HSE06 run on BiCu2GaSe4 (I-42m) finished: calculated E_g^dir = 1.58 eV, calculated band-gap energy (incl. SOC) = 0.44 eV, calculated direct band gap with SOC = 1.06 eV
HSE06 run on KCaCrF6 (P-31c) finished: calculated E_g^dir = 6.07 eV
r²SCAN+rVV10 run on Rb2MgNp2S6 (C2/m) finished: calculated E_g^dir = 1.18 eV
HSE06 run on RbBiIF3 (C2/m) finished: calculated E_g^dir = 4.09 eV, calculated band-gap energy (incl. SOC) = 3.04 eV, calculated direct band gap with SOC = 3.18 eV
HSE06 run on Tl2ReBr4Cl2 (C2/m) finished: calculated E_g^dir = 2.72 eV
HSE06 run on CdTh(AsO4)2 (I-4m2) finished: calculated E_g^dir = 5.13 eV, calculated band-gap energy (incl. SOC) = 5.07 eV, calculated direct band gap with SOC = 5.14 eV
HSE06 run on Li2AgRuF8 (Cmmm) finished: calculated E_g^dir = 1.35 eV
r2SCAN run on RbLiBeH4 (P21/m) finished: calculated E_g^dir = 5.48 eV